Simulation summary

Task: estimate the harmonic transition-state theory on RPBE//rev-vdW-DF2 result for CHNH2* → NH2* + CH* on Ru(0001).
Answer: log10 of the forward rate constant in s⁻¹ (200 °C) 5.3, log10 of the forward rate constant in s⁻¹ (300 °C) 6.8, log10 of the forward rate constant in s⁻¹ (400 °C) 7.9 and log10 of the backward rate constant in s⁻¹ (300 °C, per site at unit coverages) -0.3

Task: estimate the harmonic transition-state theory on RPBE//rev-vdW-DF2 result for Mo(PF)F* → Mo(PF)* + F* on Mo(110).
Answer: log10 of the forward rate constant in s⁻¹ (200 °C) 6.3, log10 of the forward rate constant in s⁻¹ (300 °C) 7.4, log10 of the forward rate constant in s⁻¹ (400 °C) 8.2 and log10 of the backward rate constant in s⁻¹ (300 °C, per site at unit coverages) 10.4